Calculations on a (102) slab of ZrCuSiAs-type LaMnAsO (outermost layer MnO, subsurface As, from the bulk band edges) with hybrid DFT (HSE06) yield an electron affinity (EA) of 2.41 eV.
With hybrid DFT (HSE06), we obtain for a defect pair of C at the Al position and F at the O position (C(Al)–F(O)) in corundum (Al2O3) (remark: C_Al–F_O(-4) can rearrange into a lower defect; C_Al–F_O(-4) has rearranged away from the named sites; C_Al–F_O(-4) may not be converged; C_Al–F_O can rearrange into a lower defect) a defect magnetic moment μ in the q = -4 state of 0 μ_B.
Calculations on S vacancy in sulvanite Cu3NbS4 in P-43m (in the growth that favours it most) with r²SCAN with HSE06 band edges yield a defect formation enthalpy with the Fermi energy at midgap of 3.19 eV.
Calculations on a configurationally random alloy of YV0.75Cr0.25O3 in Pnma with hybrid DFT (HSE06) yield a calculated band gap Eg of 2.48 eV.
With DFT (r2SCAN), we obtain for Ta4AlC3 MAX phase a DOS at EF with SOC of 0.34 per eV per atom and a cohesive energy with SOC of 7.72 eV atom⁻¹.
With DFT (r2SCAN), we obtain for vacancy-assisted diffusion of substitutional Se on P sites in InP (net charge 0) (remark: this method missed its lab check) an activation energy for 3D migration of 2.21 eV.
Calculations on a self-trapped hole in V2O5 in Pnma with r²SCAN+rVV10 yield an energy gain upon self-trapping of 0.51 eV, an energy level above the valence band maximum of 1.80 eV and a lattice distortion energy of 1.29 eV.
With DFT (r2SCAN), we obtain for a (10-10) slab of GaN (outermost layer GaN, subsurface GaN) an empty surface state depth below EC of 0.17 eV and a directionally averaged tensile surface stress of -1.5 N/m.
With hybrid DFT (HSE06), we obtain for a vacancy on the Al sublattice (V(Al)) in monoclinic GaAlO3 (remark: further charges may be stable) a transition level ε(+1/+2) measured from the VBM of 0.35 eV, a transition level ε(+1/+2) measured down from the CBM of 4.83 eV, a transition level ε(−1/+1) measured from the VBM of 1.45 eV, a transition level ε(−1/+1) measured down from the CBM of 3.73 eV, a transition level ε(−2/−1) measured from the VBM of 1.83 eV and a transition level ε(−2/−1) measured down from the CBM of 3.36 eV.
Calculations on a vacancy on the As sublattice (V(As)) in chalcopyrite GaAlAs2 in I-42d (optimal growth conditions for forming the defect) with r²SCAN with HSE06 band edges (remark: further charges may be stable) yield a defect formation enthalpy with the Fermi energy at midgap of 3.14 eV.
Calculations on a vacancy on the La sublattice (V(La)) in orthorhombic LaInO3 (optimal growth conditions for forming the defect) with r²SCAN with HSE06 band edges (remark: further charges may be stable) yield a defect formation enthalpy with the Fermi energy at midgap of 2.30 eV.
With hybrid DFT (HSE06), we obtain for a defect pair of Al at the Zn position and a vacancy on the In sublattice (Al(Zn)–V(In)) in monoclinic InGaZnO4 in P2/m (ordered alloy) (remark: Al_Zn–v_In(+1) can rearrange into a lower defect; the host may rearrange around Al_Zn–v_In(+1); Al_Zn–v_In can rearrange into a lower defect; the host may rearrange around v_In(0)) a complex binding energy for Al(Zn)[+1] + V(In)[0] ⇌ (Al(Zn)-V(In))[+1] (positive means attraction) of 0.22 eV.
Calculations on F at the Se position (F(Se)) in orthorhombic Sb4Se3S3 in Pmc2_1 (on the 2a site, fractional coordinates 0, 0.05, 0.69) with hybrid DFT (HSE06) yield a transition level ε(−1/+1) measured from the VBM of 1.34 eV and a transition level ε(−1/+1) measured down from the CBM of 0.15 eV.
Calculations on a configurationally random alloy of V0.5Mo0.5P4 in C2/c with DFT (r2SCAN) yield a site-averaged size of the atomic-sphere spin moment on molybdenum of 0.13 μ_B and a site-averaged size of the atomic-sphere spin moment on vanadium of 1.39 μ_B.
With r²SCAN with HSE06 band edges, we obtain for Ho at the Cd position (Ho(Cd)) in monoclinic CdPtGeO5 in C2/c (remark: further charges may be stable) a number of unpaired electrons outside 4f shells in charge state +1 of 0.00 and a number of unpaired electrons outside 4f shells in charge state 0 of 1.
With PBE0, we obtain for a defect pair of Ca at the Y position and Ca at the Y position (Ca(Y)–Ca(Y)) in cubic Y2O3 (remark: the host may rearrange around Ca_Y–Ca_Y(+1); the host may rearrange around Ca_Y(+1)) a complex binding energy for Ca(Y)[0] + Ca(Y)[+1] ⇌ (Ca(Y)-Ca(Y))[+1] (positive means attraction) of 0.70 eV.
With DFT (r2SCAN), we obtain for a (101) slab of triclinic RuSi4P4 in P1 (outermost layer Si, subsurface P) a workfunction of 4.76 eV.
With r²SCAN+rVV10, we obtain for trigonal GeSb in P-3m1 a Ge–Ge nearest-neighbor distance of 2.45 Å and a nearest-neighbour Ge–Sb distance of 2.68 Å.
With DFT (r2SCAN), we obtain for the (103) surface of Sr2Cu3O4Br2 in I4/mmm (ending in half a plane of Cu over O2Br) a magnetization integrated within the sphere around each topmost Cu atom of 0.06 μ_B.
With DD-RSH-CAM, we obtain for Sb at the Pb position (Sb(Pb)) in rhombohedral K2Pb(OH)6 in R-3 a transition level ε(−1/+1) measured from the VBM of 4.81 eV and a transition level ε(−1/+1) measured down from the CBM of 1.17 eV.
With hybrid DFT (HSE06), we obtain for Cd vacancy in Cd4TeSe3 in Pmm2 (site 1a at 0 0 0) a transition level ε(0/+2) measured from the VBM of 0.32 eV, a transition level ε(0/+2) measured down from the CBM of 0.96 eV, an acceptor ionization energy (−1/0) of 0.66 eV, a transition level ε(−1/0) measured down from the CBM of 0.62 eV, a transition level ε(−2/−1) measured from the VBM of 0.70 eV and a transition level ε(−2/−1) measured down from the CBM of 0.58 eV.
Calculations on the (010) surface of Lu2Si2O7 in C2/m (ending in Lu over 2 O, from the bulk band edges) with DFT (r2SCAN) yield a valence band maximum below the vacuum level of 5.81 eV.
Calculations on the (103) surface of BaMg2Sb2 in I4/mmm (ending in Mg over Sb) with r²SCAN+rVV10 yield a directionally averaged tensile surface stress of 0.8 N/m.
Calculations on a (001) slab of orthorhombic Ca3Al2Si2 in Immm (outermost layer Ca, subsurface Si) with DFT (r2SCAN) yield a shift of the outer Ca atoms toward the vacuum, relative to the slab midplane of -0.05 Å.